Calculated properties

| Compound | Space group | System | Theory | Volume [Å³/atom] |
|---|---|---|---|---|
| GeSi₂O₆ | C2, #5 | (100) in-plane biaxial strain of -0.8% | PET-OMAD-S (machine-learned potential) | 13 |
| Hf3SnO8 | P2/m | - | DFT-PBEsol | 12 |
| B₄P₂AsSb | Pmm2, #25 | - | DFT-r2SCAN | 14 |
| GaAlNP | Pmc2₁, #26 | - | RPBE+D3 | 16 |